Computed values

PET-OMat-S (machine-learned potential) run on LaLuSb2 [P4/mmm] finished: ΔEf = -1.08 eV per atom
HSE06 hybrid DFT run on NbO2 (niobium dioxide) [I4_1/amd] finished: DOS within ~0.2 eV of EF = 0.182 states/eV per atom, VRH shear modulus G = 109.3 GPa, polycrystalline Young's modulus (Hill) = 280.1 GPa, total-energy difference E − E_I41/a = 99.92 meV/atom, ν (Hill average) = 0.281, vL (polycrystal) = 7.780 km s⁻¹; vs lab value: NbO2 (tetragonal, I41/a): shear modulus = 97.19 GPa (296 K, Hill average from single-crystal constants, ultrasonic pulse), Poisson's ratio = 0.319 (296 K, Hill average from single-crystal constants, ultrasonic pulse), longitudinal speed of sound = 7.832 km/s (296 K, Hill average from single-crystal constants, ultrasonic pulse)